At the vdW-DF-cx level, Pd2Co3 in P4/mmm (at the lattice parameters of Co3Ni2) shows a magnetization M of 1.10 μB per atom.

At the PBEsol level, alpha-VSr2O4 in I4/mmm (-0.5% biaxial strain parallel to (100)) shows a magnetization M of 0.12 μB per atom.